First-principles data

Co_Cu at the (211) twin boundary in θ-CuAl$_2$, substituting for Cu 0.7 Å from the boundary plane, one solute atom per 0.74 nm²
functional: r2SCAN
remark: not checked against measurements
solute binding energy relative to a substitutional site in bulk CuAl$_2$, negative if bound: 0.26 eV

gaseous Ti(OMe)⁺, triplet, cation of: methoxotitanium
functional: ωB97M-V//ωB97X-D3(BJ)
remark: the singlet is spin-contaminated, so the true gap is probably about twice this
electronic energy of the singlet state with respect to the triplet state: 0.35 eV

a 4-layer stack of InSe in AbbA CaaC AccA CaaC stacking, sites lettered from the bottom, anions in capitals
functional: LDA
remark: not checked against measurements
in-plane lattice constant held at the single-layer value: 3.951 angstrom
dipole potential step (upper vacuum relative to lower vacuum): 9.9 mV
2D electric polarization along the upward surface normal: 0.088 pC/m

O adsorbed on clean Rh(100), coverage 20.9 nm⁻², removal of one surface atom as Rh(g), 1.15 nm² cell
functional: rev-vdW-DF2//r2SCAN+rVV10
remark: not checked against measurements; a rebuilt layer, which a real surface needn't reach; an upper bound; its electronic state is in doubt; r2SCAN+rVV10's magnetism here may be an artefact; this coverage is unstable against its neighbours, or a lower structure was missed
energy of removal at the most favourable site found, using surface ligands where any are needed: 6.56 eV

MoCl2 adsorbed on Mo(110) precovered with 7.1 Cl per nm², 1.12 nm² cell
functional: rev-vdW-DF2
remark: the layer rearranges into a higher form than its reference, and a lower one may exist
shortest bond from adsorbate Mo to surface Mo: 2.40 angstrom
shortest Cl–Mo bond length between adsorbate and surface: 2.54 angstrom
r$_{max}$(Mo–Cl), adsorbate-internal bonds: 2.35 angstrom

*CCCCC → *CCCC + *C on RhSi(011) (MnP type, Si-terminated, cell axes b < a < c)
functional: harmonic transition-state theory on r2SCAN+rVV10//rev-vdW-DF2
remark: the same calculation in rev-vdW-DF2 missed its lab check on barriers
log10 k$_{fwd}$ (s⁻¹) at 200 °C: -8.6
log10 k$_{fwd}$ (s⁻¹) at 300 °C: -4.8
log10 k$_{fwd}$ (s⁻¹) at 400 °C: -2.0
log10(k$_{rev}$/s⁻¹) at 300 °C, per site at unit coverages: 2.5

charge-compensated In-doped tetragonal HfO$_2$ (P42/nmc) with In on 12.5% of cation sites and vacancies on 3.12% of O sites, stress-free, one quasi-random Hf28In4O62 cell
functional: r2SCAN+rVV10
remark: the tetragonal cell is distorted, and is tetragonal only on average
unit-cell volume per cation site: 33.05 Å³

the reaction CH3CCHC(CH2)O* → CH3CCHCCH2* + O* on Co/Si-terminated CoSi(100)
functional: rev-vdW-DF2
remark: not checked against measurements
reaction energy with each species adsorbed separately: -0.41 eV